Computed values

* (P,Y)O_x-inserted amorphous SiO2/HfO2 (inserted cations: 50% P, 50% Y): r²SCAN (remark: a learned potential made the glass) ΔV_th -0.352 V, Δt (thickness added to the stack) 3.24 angstrom, excess energy per cation over the crystalline oxide -0.652 eV
* amorphous SiO2/HfO2 with an oxide layer of 75% Li and 25% Sr: r²SCAN (remark: a learned potential made the glass) ΔV_th -1.03 V, Δt (thickness added to the stack) 1.34 angstrom, excess energy per cation over the crystalline oxide -0.854 eV
* (Sc,Ti)O_x-inserted amorphous SiO2/HfO2 (inserted cations: 50% Sc, 50% Ti): r²SCAN (remark: a learned potential made the glass) ΔV_th -0.003 V, Δt (thickness added to the stack) 2.26 angstrom, excess energy per cation over the crystalline oxide 0.189 eV
* (Al,Sm)O_x-inserted amorphous SiO2/HfO2 (inserted cations: 50% Al, 50% Sm): r²SCAN (remark: a learned potential made the glass) ΔV_th -0.358 V, Δt (thickness added to the stack) 2.37 angstrom, excess energy per cation over the crystalline oxide 0.106 eV